At the r2SCAN level, Mg6Zr2C in R-3m shows a mass per unit volume of 2.95 g cm⁻³, an energy relative to competing phases of 10 meV atom⁻¹, an atomization energy per atom of 3.49 eV per atom and an electronic density of states at the Fermi level N(EF) of 0.46 per eV per atom.

According to r2SCAN+rVV10, MgInO(PO4) in Pnma has a K0 of 126 GPa.

According to DD-r2SCANH, tetragonal Mg2TiO4 has a DD-r²SCANH Eg(min. direct) − Eg(fundamental) of 0.00 eV.

According to HSE06 with spin-orbit coupling where it matters, averaged at 300 K, over all directions, ordered Mg0.25Cd0.25Zn0.5BeTe2 in P1 has a ⟨mh*⟩ (HSE06) of 0.49 m_e.

According to r2SCAN, FeCo47Si23B in P1 has a K0 of 225 GPa.

According to r2SCAN+rVV10, CaAlGeN3 in Cc has a ΔEf of -1.15 eV per atom.

According to r2SCAN, a (210)-oriented surface of Sr4W3S7 in Fm-3m has a surface energy per unit area of 0.55 J/m².

At the r2SCAN+rVV10 level, Sc5Te8 in C2/m shows a net magnetization of 0.00 μB/atom.

According to r2SCAN, Y23AgAl8O48 in Pm has a ΔEf of -3.60 eV per atom.

At the r2SCAN level, FeNi7N in P1 shows a mass per unit volume of 8.61 g cm⁻³, an energy relative to competing phases of 69 meV atom⁻¹, an atomization energy per atom of 4.66 eV per atom and an electronic density of states at the Fermi level N(EF) of 0.78 per eV per atom.

At the PBE0 level, LaSbO3 in Pnma shows a net magnetization of 0.00 μB/atom.

According to HSE06, Y4Hf3N8 in P4132 has a calculated E_gap of 1.80 eV.

At the r2SCAN level, Ni2Ir3Pt3 in P4/mmm shows a K0 of 282 GPa.

At the r2SCAN+DMFT at 600 K, paramagnetic level, CuCrO4 in P21/m (double counting: following, kelvin: 600) shows a largest persistent on-site moment along one axis in the paramagnetic DMFT solution of 0.77 μB and a highest DMFT-calculated instantaneous local moment along the quantization axis of 0.92 μB.

At the r2SCAN+rVV10 level, KMg3Sn2Sb3O15 in P-3 shows a mean atomic volume of 12.0 Å3/atom.

At the r2SCAN level, VW8In in R3m shows a shear modulus μ of 127 GPa and an E-modulus of 329 GPa.

According to an estimate of Ce³⁺'s light (r2SCAN+U ΔSCF and a learned potential's force constants, scaled to measurement), Y7H2O7F5 in R3 has a predicted energy of the 5d–4f luminescence of Ce³⁺ of 2.29 eV.

At the r2SCAN level, V4Fe2Pt3 in I4/mmm shows a K0 of 233 GPa.

At the r2SCAN+rVV10 level, Hf3N4 in R-3m shows a net magnetization of 0.00 μB/atom.

At the optB86b-vdW level, ordered GeTe0.5Se0.5 in Pmc21 shows a mass per unit volume of 5.69 g cm⁻³.

At the r2SCAN+rVV10 level, ordered Mg0.8Cd0.2Te in I-4 shows a ΔEf of -0.93 eV per atom.

According to r2SCAN+D4, Bi2AuTe5 in R-3m has a mass per unit volume of 8.45 g cm⁻³, an energy relative to competing phases of 86 meV atom⁻¹ and an electronic density of states at the Fermi level N(EF) of 0.56 per eV per atom.

At the r2SCAN+rVV10 level, the (100) surface of CuInZrSe2S in Pnma shows a surface energy per unit area of 0.27 J/m².

At the r2SCAN+rVV10 level, ThSn2O4 in I4/mmm shows a net magnetization of 0.00 μB/atom.

At the r2SCAN+rVV10 level, BaCo3O6 in Cmcm shows a calculated E_gap of 0.00 eV.

According to r2SCAN, Ba3Ag2O5 in Cmcm has a ΔEf of -1.86 eV per atom.

At the r2SCAN level, pyrochlore Nd2Ir2O7 (species: H2) shows an exothermicity of the H2 uptake reaction of 2.10 eV per molecule and a gravimetric H2 uptake in the first step of 0.77 %.

According to r2SCAN+rVV10, Y5GaTe4 in R-3m has a mass per unit volume of 5.95 g cm⁻³, an energy relative to competing phases of 84 meV atom⁻¹, an atomization energy per atom of 4.86 eV per atom and an electronic density of states at the Fermi level N(EF) of 0.57 per eV per atom.

At the r2SCAN level, SrLa3Hf2Ru2O12 in P1 (remark: the magnetic order is undecided) shows a net magnetization of 0.05 μB/atom.

According to r2SCAN+D3, GdAs23Te12Se24 in Cm has a K0 of 27 GPa.

At the r2SCAN level, LiZn6RuMo16O56 in P1 shows a ΔEf of -1.94 eV per atom.

At the rev-vdW-DF2 level, GeC11F24 in P1 shows a ΔEf of -1.22 eV per atom.